Calculated properties

formula  space group  system  functional  remark  effective mass of electrons [m_0]
CIN  P4/nmm, tetragonal  at the lattice parameters of CBrN  rVV10  doubtful  1.47